DFT results

## sphalerite-structure AlN:(In,La) with 16.7 at.% In and 16.7 at.% La relative to all cations, cell and ions relaxed to zero stress, single Al<sub>32</sub>In<sub>8</sub>La<sub>8</sub>N<sub>48</sub> SQS cell
r2SCAN+rVV10 results
cell volume normalized per cation site: 25.20 Å³

## polar orthorhombic (Pca21) Hf<sub>0.5</sub>Zr<sub>0.5</sub>O<sub>2</sub> with Ca on 6.25% of the cation sites and compensating vacancies on 3.12% of the O sites, Hf<sub>15</sub>Zr<sub>15</sub>Ca<sub>2</sub>O<sub>62</sub> SQS supercell, one configuration, matched to the polar phase's (111) plane at 0% biaxial strain, own lowest-energy orientation
r2SCAN+rVV10 results
cell volume normalized per cation site: 33.85 Å³
mean in-plane stress (tensile positive): 0.1 GPa

## polar Pca2₁ phase of ZrO<sub>2</sub> doped with N on 3.12% of anion sites and compensated by vacancies on 1.56% of O sites, constrained to polar-phase (111) (ε<sub>biaxial</sub> = -2%), own most stable orientation, Zr<sub>32</sub>O<sub>61</sub>N<sub>2</sub> per cell
r2SCAN+rVV10 results
cell volume normalized per cation site: 33.33 Å³
mean in-plane stress (tensile positive): -7.6 GPa

## Hf<sub>0.25</sub>Zr<sub>0.75</sub>O<sub>2</sub> in the tetragonal P42/nmc structure with Ba replacing 3.12% of the cations, charge-balanced by vacancies on 1.56% of the O sites, cell and ions relaxed to zero stress, single Zr<sub>24</sub>Hf<sub>7</sub>BaO<sub>63</sub> SQS cell
r2SCAN+rVV10 results
cell volume normalized per cation site: 33.86 Å³